Calculated properties

Crystal  Space group  Functional  Result  experiment
orthorhombic SnAgYS3  Pnma, no. 62  r²SCAN  Vzz(Ag) -16.7 ×10²¹ V/m²; (Vxx − Vyy)/Vzz at the Ag site 0.19; Vzz(Y) 7.57 ×10²¹ V/m²; (Vxx − Vyy)/Vzz at the Y site 0.75; Vzz(Sn) -14.8 ×10²¹ V/m²; (Vxx − Vyy)/Vzz at the Sn site 0.36  -
Sr2Ag3Sn6  P-62m  r²SCAN  color coordinate L* 82; CIELAB a* (+ red, − green) 6; CIELAB b* (+ yellow, − blue) -2; CIE 1976 a,b chroma 6  -
TlPuSe2  R-3m  r2SCAN+rVV10  enthalpy of formation -1.40 eV/atom  -
trigonal Mg2LaP2  P-3m1, no. 164  r²SCAN  enthalpy of formation -1.15 eV/atom  -
rhombohedral Cr2S3 (chromium(III) sulfide)  R-3m, no. 166  HSE  calculated bandgap energy 2.12 eV  Cr2S3 (phase not stated): band gap 0.9 eV
orthorhombic BiTl2Cs  Pmmn, no. 59  r2SCAN+rVV10  Vzz(Cs) 2.33 ×10²¹ V/m²; (Vxx − Vyy)/Vzz at the Cs site 0.42; modulus of the cesium nuclear quadrupole coupling e²Qq/h 0.193 MHz; highest ν_NQR(Cs) 0.041 MHz; Vzz(Tl) -11.2 ×10²¹ V/m²; (Vxx − Vyy)/Vzz at the Tl site 0.42  -
orthorhombic SiSe2 (silicon diselenide)  Cmc21, no. 36  r2SCAN+rVV10 shifted to the HSE06 gap  long-wavelength limit of the optical refractive index n∞ 2.49; high-frequency dielectric constant 6.18; index of refraction at 589 nm 2.64; birefringence in the long-wavelength limit 0.038; optical anisotropy Δn (589 nm) 0.039; absorption threshold for vertical transitions at α = 1 μm⁻¹ 2.56 eV  -
rhombohedral CaNbB2O6  R-3, no. 148  HSE  size of the largest magnetic moment inside any niobium atomic sphere 0.50 μ_B  -
KCu2H3Se2O10  C2/m  r²SCAN  K/G 1.86; longitudinal sound velocity vL 4.80 km s⁻¹; transverse sound velocity 2.68 km s⁻¹; average sound velocity 2.99 km s⁻¹; θD 395 K; κL,min 1.1 W/mK  -
orthorhombic NiPS  Pbcn, no. 60  r2SCAN+rVV10  me* 1.40 m0  -
orthorhombic Cu3NiSr  Cmcm, no. 63  r²SCAN  unscreened Drude ħω_p 3.55 eV; smallest eigenvalue of the unscreened plasma frequency tensor 3.27 eV; energy of the lowest-lying plasmon 9.80 eV; localized surface plasmon resonance quality factor −ε1/ε2 at 633 nm 0.46; opaque-surface solar absorptance α_sol 36 %; visible light transmittance of a 10 nm film 32 %  -
monoclinic Cu2IrY2  C2/c, no. 15  r²SCAN  ε2^inter(3 eV) 14; ε2^inter(5 eV) 7.4  -
tetragonal GaMnGe  I4/mmm, no. 139  r²SCAN  saturation magnetization 0.75 T; spin polarization ratio at the Fermi level -24 %  GaMnGe (P4/nmm): saturation magnetisation 0.417 T (293 K)
ScNi4As2  P42/mnm  r²SCAN  3d-projected electron count per Sc site in the occupied bands 2.0; Sc 3d-band center vs. EF (occupied states) -2.63 eV; 3d-projected electron count per Ni site in the occupied bands 8.9; Ni 3d-band center vs. EF (occupied states) -2.08 eV; 4s-projected electron count per As site in the occupied bands 1.6; As 4s-band center vs. EF (occupied states) -12.70 eV  -
orthorhombic MoVP  Pnma, no. 62  r²SCAN  Vzz(V) -1.58 ×10²¹ V/m²; (Vxx − Vyy)/Vzz at the V site 0.05; modulus of the vanadium nuclear quadrupole coupling e²Qq/h 1.99 MHz; highest ν_NQR(V) 0.426 MHz; Vzz(Mo) -4.04 ×10²¹ V/m²; (Vxx − Vyy)/Vzz at the Mo site 0.01  -
triclinic C8H8Cu3I3N6S  P-1, no. 2  r2SCAN+rVV10  effective hole mass parallel to a 2.6 m0  -